{"formula": "α-cristobalite SiO2(101) with 4.9 single silanols per nm²", "case": "reaction In-O-H* + SiCl4 → In-O-SiCl3* + HCl (next cycle's ligand exchange; following O-H* + InMe3 → O-InMe2* + CH4 and then O-InMe2* + H2O → O-InMe(OH)* + CH4 and then O-InMe(OH)* + H2O → O-In(OH)2* + CH4; the grafted In is bonded to one O and one OH of the surface), 1.63 nm² cell", "xc": "transition-state theory on r²SCAN+rVV10", "remark": "this method missed its lab check on barriers; a lower path may exist; other bonds change too; the starting surface has a lower form", "log10 of the rate constant of crossing the barrier from an intermediate in s⁻¹, 300 °C": 3.0, "log10 of the rate constant of crossing the barrier from an intermediate in s⁻¹, 400 °C": 4.4}
{"formula": "β-Si3N4(0001) with 6.0 NH2 and 6.0 NH per nm²", "case": "etch step (*N)2(*NH)TiF + HF(g) + H2O(g) → (*N)2TiF2···*NH2 + H2O(g) (HF adding across the Ti-N back bond (to *NH), with H2O as the proton's relay; Ti in place of the reacting Si atom), 1.50 nm² cell", "xc": "transition-state theory on r²SCAN+rVV10", "remark": "this method missed its lab check on barriers; a lower path may exist", "log10 k (k in s⁻¹, reaction from the adsorbed state, 25 °C)": -2.5, "log10 k (k in s⁻¹, reaction from the adsorbed state, 250 °C)": 4.2, "log10 k (k in s⁻¹, reaction from the adsorbed state, 600 °C)": 7.7}